BaTe$_{2}$(100) with a ZnTe(111)B overlayer was studied in r2SCAN+rVV10, where its W$_{sep}$ equals 0.75 J/m^2, its shortest interatomic distance across the interface equals 2.54 Å and its interfacial dipole equals 1.02 eV. Within r2SCAN+rVV10, Nb$_{21}$S$_{8}$(100) with a MoP(10-11) overlayer is found to have a W$_{sep}$ of 3.84 J/m^2, a shortest interatomic distance across the interface of 2.43 Å and a Φ(MoP) − Φ(Nb$_{21}$S$_{8}$) of 0.30 eV. Within r2SCAN+rVV10, HfGeO$_{4}$(001) with a SrSiO$_{3}$(10-1) overlayer is found to have a W$_{sep}$ of 1.03 J/m^2, a shortest interatomic distance across the interface of 1.90 Å and an interfacial dipole of -1.04 eV. Within r2SCAN+rVV10, I-42d AgInSe2(103) on I-42d CuAlTe2(103), fit 2 is found to have a W$_{sep}$ of 1.36 J/m^2, a shortest interatomic distance across the interface of 2.40 Å and an interfacial dipole of 0.20 eV. Within r2SCAN+rVV10, CdP$_{2}$(010) with a GdVO$_{4}$(110) overlayer is found to have a W$_{sep}$ of 0.48 J/m^2, a shortest interatomic distance across the interface of 2.14 Å and an interfacial dipole of 0.52 eV. P-3m1 Sb2Te(0001) on P-62m Pt2Ge(11-21) was studied in r2SCAN+rVV10, where its W$_{sep}$ equals 1.31 J/m^2, its shortest interatomic distance across the interface equals 2.57 Å and its Φ(Sb$_{2}$Te) − Φ(Pt$_{2}$Ge) equals -0.79 eV. rhombohedral Al$_{2}$O$_{3}$(01-12) with a LaPb$_{3}$(100) overlayer was studied in r2SCAN+rVV10 (remark: this method failed a lab check: work of separation), where its W$_{sep}$ equals 1.37 J/m^2. Within r2SCAN+rVV10, La$_{2}$Si$_{2}$O$_{7}$(100) with a NbP(103) overlayer (remark: this method failed a lab check: work of separation) is found to have a W$_{sep}$ of 0.49 J/m^2.